{"compound": "gaseous AlF(OH)", "system": "name: fluoro(hydroxo)aluminium", "method": "binary-encounter-Bethe (BEB) theory on Hartree-Fock orbitals with an ωB97M-V threshold", "remark": "not checked against measurements", "total electron-impact ionization cross section at 10 eV [Å²]": 0.161, "total electron-impact ionization cross section at 12 eV [Å²]": 0.411, "total electron-impact ionization cross section at 15 eV [Å²]": 0.772, "total electron-impact ionization cross section at 20 eV [Å²]": 1.70, "total electron-impact ionization cross section at 30 eV [Å²]": 3.32, "total electron-impact ionization cross section at 50 eV [Å²]": 4.75}
{"compound": "bare Cu(111)", "system": "reaction Ru(EtCp)2 → C14H17Ru* + H* (by C-H scission; Ru(EtCp)2 = bis(ethylcyclopentadienyl)ruthenium) at a full inhibitor layer of pivalic acid (bound by tBuCOOH → C5H9O2* + ½ H2; 3.4 per nm²), less one molecule per cell,, 1.48 nm² cell", "method": "r2SCAN+rVV10", "remark": "the inhibitors move aside, over an unknown barrier", "reacting C-H distance at the transition state [Å]": 1.74, "reacting H-Cu distance at the transition state [Å]": 2.18, "reacting C-Cu distance at the transition state [Å]": 1.99}
{"compound": "InF3(01-12)", "system": "reaction In(CH3)* + 2 F* → In vacancy + InF2(CH3)(g) at a top In atom (originally bonded to 6 F), surface area of 1.17 nm² per cell", "method": "rev-vdW-DF2//r2SCAN+rVV10", "remark": "not checked against measurements", "desorption energy of the etch product [eV]": 3.27}
{"compound": "O at the Mo/β-Si3N4 coincidence phase boundary, (110) plane of Mo against (0001) plane of β-Si3N4", "system": "Γ = 1/1.05 atoms/nm², 15:2 interface supercell, twisted by 19.5°, Si3N4 lattice strained 3.6% and 1.5%", "method": "DFT (PBEsol)", "remark": "not checked against measurements; an idealized interface, with no sites tried inside the Si3N4", "segregation energy from an interstitial site in bulk Mo (negative if bound) (most stable site) [eV]": -2.64}
{"compound": "reaction Co(CO)4(g) + SiH3CH3(g) → CoSi(s) + 4 CO(g) + 3/2 H2(g) + CH3(g)", "method": "RPBE//rev-vdW-DF2", "remark": "this method missed its lab check, putting depositions too far uphill", "electronic reaction energy [eV]": 3.14, "reaction free energy with each gas at 1 bar (200 °C) [eV]": 0.09, "reaction free energy with each gas at 1 bar (300 °C) [eV]": -0.48, "reaction free energy with each gas at 1 bar (400 °C) [eV]": -1.04}
{"compound": "electron-induced dipolar dissociation of gaseous AsClBr2 into Cl⁻ and AsBr2⁺", "method": "B2GP-PLYP-D3(BJ)//ωB97X-D3(BJ)", "remark": "not checked against measurements", "thermochemical threshold energy at 0 K [eV]": 7.89}
{"compound": "substrate-free HfO2 film with a thickness of 6 cation layers, cut parallel to the (001) plane of the polar Pca21 crystal", "system": "polar axis along c, 1×2 cell, F⁻ adsorption on the positive face and F-for-O substitution on the negative face, 1 of each per 52 Å² cell", "method": "HSE06 on r2SCAN+rVV10 geometries", "remark": "not checked against measurements", "energy of the crystal that it was cut from relative to the bulk monoclinic (P21/c) phase [meV per cation]": 72.4, "vacuum level at the polarization's positive face minus that at its negative face [eV]": -0.22}
{"compound": "amorphous InGaZnO4 with a low mass density of 5.53 g cm⁻³", "system": "In atom (bonded to 6 O; 2.72 Å from the defect) at interstitial H (charge +1; as a hydroxyl; nearest metals Ga at 2.4 Å, In at 2.7 Å, Ga at 2.8 Å, Zn at 2.9 Å and Ga at 2.9 Å)", "method": "LAK on r2SCAN geometries", "remark": "such values missed their lab check, which had only other elements; a learned potential made the glass; the sign means little, as η is near 1", "quadrupole coupling C_Q of ¹¹⁵In [MHz]": 134}